Computed values

Q: What does r²SCAN with HSE06 band edges give for Li on Hf's site in HfZrO4 [P-1] (an ordered alloy) (remark: the host's gap may be too narrow; the carriers probably lie mostly on the host's atoms)?
A: The transition level ε(-/3-) measured from the VBM is 1.51 eV and the transition level ε(-/3-) measured down from the CBM is 3.87 eV.

Q: What does HSE give for a fluorine–magnesium defect pair (Fᵢ–Mg_{Si}) in 4H-carborundum [#186] (at the h site of Si, total magnetic moment 1 μ_B for q = -2 and 0 μ_B for q = -3) (remark: one charge is never the lowest (negative U); the pair isn't bound at some charges)?
A: The transition level ε(2-/3-) measured from the VBM is 2.11 eV and the transition level ε(2-/3-) measured down from the CBM is 1.03 eV.

Task: estimate the G0W0@r²SCAN + r²SCAN relaxation energies result for the molybdenum interstitial (Moᵢ) in Al3 As4 In1 [#215] (chemically ordered alloy) (remark: a lower state may be missing; less sure for a partly filled d or f shell; not converged with the cell's size; not checked against measurements).
Answer: transition level ε(+/0) measured from the VBM 1.11 eV

Q: What does HSE give for a fluorine dopant on an oxygen site (F_{O}) in zircon-type hafnium(IV) silicate (total magnetic moment 0 μB for q = +1 and 1 μB for q = 0) (remark: one charge is never the lowest (negative U))?
A: The transition level ε(+/0) measured from the VBM is 6.23 eV and the transition level ε(+/0) measured down from the CBM is 1.01 eV.

Q: What does HSE give for a rhodium dopant on a germanium site (Rh_{Ge}) in rutile germanium(IV) oxide [#136] (lowest-energy structure taken separately for each charge) (remark: not checked against measurements)?
A: The transition level ε(+/0) measured from the VBM is 0.69 eV, the pressure coefficient of the (+1/0) transition level relative to the valence band maximum is -2 meV/GPa and the d(EC − ET)/dp, +1/0 level is 54 meV/GPa.

Task: estimate the HSE result for a silicon–arsenic defect pair (Siᵢ–As_{Si}) in diamond cubic elemental silicon (total magnetic moment 0 μB for q = +3 and 1 μB for q = +2) (remark: one charge is never the lowest (negative U); the pair isn't bound at some charges).
Answer: transition level ε(3+/2+) measured from the VBM 0.25 eV and transition level ε(3+/2+) measured down from the CBM 0.89 eV

Task: estimate the HSEsol result for a vacancy–lanthanum defect pair (V_{Ca}–La_{Ca}) in cubic calcium difluoride (lowest-energy structure taken separately for each charge) (remark: not checked against measurements).
Answer: transition level ε(0/-) measured from the VBM 1.46 eV, pressure coefficient of the (0/-1) transition level relative to the valence band maximum 33 meV/GPa and d(EC − ET)/dp, 0/-1 level 36 meV/GPa

Task: estimate the r²SCAN with HSE06 band edges + a polaron self-interaction correction result for the silver interstitial (Agᵢ) in LiNbO3-type lithium metatantalate (remark: a lower state may be missing; less sure for a partly filled d or f shell; the host's gap is unsure; the guest may have taken a host atom's site).
Answer: transition level ε(+/0) measured from the VBM 5.07 eV and transition level ε(+/0) measured down from the CBM 0.37 eV

Q: What does r²SCAN give for a tellurium divacancy (V_{Te}–V_{Te}) in zinc blende cadmium(II) telluride (lowest-energy structure taken separately for each charge) (remark: the pair may not be bound; not checked against measurements)?
A: The transition level ε(4+/2+) measured from the VBM is 0.06 eV, the pressure coefficient of the (+4/+2) transition level relative to the valence band maximum is -195 meV/GPa and the d(EC − ET)/dp, +4/+2 level is 275 meV/GPa.

Q: What does HSE give for a cerium dopant on a barium site (Ce_{Ba}) in tetragonal barium metatitanate (remark: the perfect host is probably unstable at 0 K; less sure for a partly filled d or f shell; the host's gap is unsure; not checked against measurements)?
A: The transition level ε(2+/+) measured from the VBM is 1.56 eV and the transition level ε(2+/+) measured down from the CBM is 1.78 eV.

Task: estimate the r²SCAN result for a titanium–carbon defect pair (Ti_{Si}–C_{Si}) in beta-trisilicon tetranitride [#176] (total magnetization (μB): 1 for q = +1, 0 for q = 0, metastable minimum for q = 0) (remark: this method missed its lab check).
Answer: transition level ε(+/0) measured from the VBM 0.57 eV and transition level ε(+/0) measured down from the CBM 4.42 eV

Q: What does HSE give for Al on Sc's site next to a vacancy of O in cubic Sc2O3 [Ia-3] (in its lowest form at each charge) (remark: its two charges lie on unlike sites or axes; not checked against measurements)?
A: The transition level ε(2+/+) measured from the VBM is 3.80 eV, the pressure coefficient of the (+2/+1) transition level relative to the valence band maximum is -13 meV/GPa and the d(EC − ET)/dp, +2/+1 level is 21 meV/GPa.

Q: What does DD-r²SCAN give for P on O's site in wurtzite ZnO [P63mc] (net spin 0 μB at charge +3 and 1 μB at charge +2, in a metastable form at charge +3) (remark: the same atoms are lower as another defect; it has rearranged away from the named sites; one charge is never the lowest (negative U))?
A: The transition level ε(3+/2+) measured from the VBM is 2.31 eV and the transition level ε(3+/2+) measured down from the CBM is 1.04 eV.

Q: What does r²SCAN+rVV10 with HSE06 band edges give for the copper interstitial (Cuᵢ) in stibnite diantimony trisulfide [#62] (remark: a lower state may be missing; less sure for a partly filled d or f shell; a charge may not be stable)?
A: The transition level ε(3+/+) measured from the VBM is 0.10 eV and the transition level ε(3+/+) measured down from the CBM is 1.73 eV.

Q: What does r²SCAN give for Sn on P's site in zinc-blende GaP [F-43m] (in its lowest form at each charge) (remark: the spin is unsure; not checked against measurements)?
A: The transition level ε(+/0) measured from the VBM is 0.04 eV, the pressure coefficient of the (+1/0) transition level relative to the valence band maximum is -5 meV/GPa and the d(EC − ET)/dp, +1/0 level is -14 meV/GPa.
Experimentally, GaP (zincblende, F-43m) has a defect level below the conduction band of 65 meV, or 0.065 eV (for Sn, donor).

Task: estimate the r²SCAN+rVV10 with HSE06 band edges + a hydrogenic model with r²SCAN's band mass result for an iodine dopant on a phosphorus site (I_{P}) in As1 In4 P3 [#215] (chemically ordered alloy).
Answer: transition level ε(2+/+) measured from the VBM 1.12 eV, transition level ε(2+/+) measured down from the CBM 0.03 eV, transition level ε(+/0) measured from the VBM 1.14 eV and transition level ε(+/0) measured down from the CBM 0.01 eV

Task: estimate the HSE result for vanadium (V, which isn't a vacancy) on Y's site in cubic Y2O3 [Ia-3] (on the Y site with 6 O neighbours at a mean 2.28 Å, net spin 1 μB at charge +3 and 0 μB at charge +2) (remark: the host itself traps this carrier about as well).
Answer: transition level ε(3+/2+) measured from the VBM 0.29 eV and transition level ε(3+/2+) measured down from the CBM 5.37 eV

Task: estimate the HSE result for Ce on B's site in BN [F-43m] (remark: not converged with the cell's size; less sure for a partly filled d or f shell; the host's gap may be too narrow; not checked against measurements).
Answer: transition level ε(+/0) measured from the VBM 3.62 eV and transition level ε(+/0) measured down from the CBM 2.17 eV

Task: estimate the HSE result for a vacancy–gallium defect pair (V_{In}–Ga_{Zn}) in indium gallium zinc oxide [#10] (with an ordered cation distribution, In sublattice site surrounded by 6 O at 2.19 Å on average, net spin moment 1 μB when the charge is +1 and 2 μB when it is 0, in a metastable geometry when it is +1) (remark: may be a broken-symmetry spin state; one charge is never the lowest (negative U); the same atoms are lower as another defect).
Answer: transition level ε(+/0) measured from the VBM 0.53 eV and transition level ε(+/0) measured down from the CBM 2.49 eV

Q: What does HSE06 + a hydrogenic model with r²SCAN's band mass give for a tellurium dopant on an arsenic site (Te_{As}) in Al1 As4 In3 [#215] (chemically ordered alloy) (remark: spin-orbit coupling matters here, and is left out; this method missed its lab check)?
A: The transition level ε(+/0) measured from the VBM is 1.04 eV and the transition level ε(+/0) measured down from the CBM is 0.00 eV.

Q: What does HSE give for Sn on Al's site in MgAl2O4 spinel [Fd-3m] (remark: a charge may not be stable; the host's gap may be too narrow; this method missed its lab check)?
A: The transition level ε(-/3-) measured from the VBM is 7.15 eV and the transition level ε(-/3-) measured down from the CBM is 0.04 eV.

Task: estimate the r²SCAN with HSE06 band edges result for Bi on Se's site in MgZn7Se8 [F-43m] (an ordered alloy, on the 16e site with 4 Zn neighbours at a mean 2.47 Å) (remark: spin-orbit coupling matters here, and is left out; the host's gap may be too narrow; this method missed its lab check).
Answer: transition level ε(+/0) measured from the VBM 0.80 eV, transition level ε(+/0) measured down from the CBM 1.69 eV, transition level ε(0/-) measured from the VBM 1.36 eV and transition level ε(0/-) measured down from the CBM 1.14 eV

Task: estimate the DD-RSH-CAM result for Nb on C's site in Si2CN4 [Aea2] (remark: less sure for a partly filled d or f shell; an unsure finite-size correction; the carriers may be the host's own; a charge may not be stable; this method missed its lab check).
Answer: transition level ε(3-/5-) measured from the VBM 7.12 eV and transition level ε(3-/5-) measured down from the CBM 0.34 eV

Task: estimate the DD-r²SCAN result for Ga on Zr's site next to Nb on Zr's site in monoclinic ZrO2 [P21/c] (in its lowest form at each charge) (remark: its two charges lie on unlike sites or axes; not checked against measurements).
Answer: transition level ε(0/-) measured from the VBM 4.47 eV, pressure coefficient of the (0/-1) transition level relative to the valence band maximum 20 meV/GPa and d(EC − ET)/dp, 0/-1 level -18 meV/GPa

Q: What does DD-r²SCAN give for a hydrogen–beryllium defect pair (Hᵢ–Be_{Al}) in 2H-aluminium nitride (lowest-energy structure taken separately for each charge) (remark: the pair may not be bound; not checked against measurements)?
A: The transition level ε(0/2-) measured from the VBM is 4.94 eV, the pressure coefficient of the (0/-2) transition level relative to the valence band maximum is 3 meV/GPa and the d(EC − ET)/dp, 0/-2 level is 41 meV/GPa.

Q: What does DD-r²SCAN give for a lithium–lithium defect pair (Liᵢ–Li_{Ga}) in wurtzite gallium mononitride (lowest-energy structure taken separately for each charge) (remark: not checked against measurements)?
A: The transition level ε(+/0) measured from the VBM is 0.52 eV, the pressure coefficient of the (+1/0) transition level relative to the valence band maximum is -9 meV/GPa and the d(EC − ET)/dp, +1/0 level is 47 meV/GPa.

Q: What does r²SCAN with HSE06 band edges give for interstitial Ar in Dy2O3 [Ia-3] (remark: the carriers may be the host's own; a lower state may be missing; the host's gap may be too narrow; the carriers probably lie mostly on the host's atoms; 4f levels left out)?
A: The transition level ε(0/-) measured from the VBM is 5.21 eV and the transition level ε(0/-) measured down from the CBM is 0.24 eV.

Q: What does DD-r²SCAN give for Sc on Mg's site next to interstitial H in MgO [Fm-3m] (in its lowest form at each charge) (remark: the pair may not be bound; not checked against measurements)?
A: The transition level ε(2+/0) measured from the VBM is 5.16 eV, the pressure coefficient of the (+2/0) transition level relative to the valence band maximum is 2 meV/GPa and the d(EC − ET)/dp, +2/0 level is 63 meV/GPa.

Task: estimate the DD-RSH-CAM result for an antimony dopant on a zinc site (Sb_{Zn}) in S3 Se1 Zn4 [#215] (chemically ordered alloy).
Answer: transition level ε(+/0) measured from the VBM 2.54 eV, transition level ε(+/0) measured down from the CBM 1.17 eV, transition level ε(0/-) measured from the VBM 3.13 eV and transition level ε(0/-) measured down from the CBM 0.58 eV

Task: estimate the HISS result for S on O's site next to interstitial H in alpha-quartz SiO2 [P3221] (net spin 1 μB at charge +2 and 0 μB at charge +1, in a metastable form at charge +1) (remark: the same atoms are lower as another defect; the pair isn't bound at some charges; this method missed its lab check).
Answer: transition level ε(2+/+) measured from the VBM 0.90 eV and transition level ε(2+/+) measured down from the CBM 8.08 eV

Task: estimate the HSE result for Ir on As's site in monoclinic As2Se3 [P21/c] (on the 4e site with 3 Se neighbours at a mean 2.43 Å) (remark: a lower state may be missing; spin-orbit coupling matters here, and is left out; less sure for a partly filled d or f shell).
Answer: transition level ε(0/2-) measured from the VBM 1.49 eV and transition level ε(0/2-) measured down from the CBM 0.55 eV

Q: What does PBEsol on r²SCAN geometries give for an added Nb atom in a-SiCN:H (H content 39 at.%) (ensemble mean over amorphous models, lowest-energy site in each) (remark: not checked against measurements; the glass is a bond-switching model; this method may prefer other sites)?
A: The transition level ε(2+/+) measured from the VBM is 0.73 eV and the transition level ε(+/0) measured from the VBM is 1.17 eV.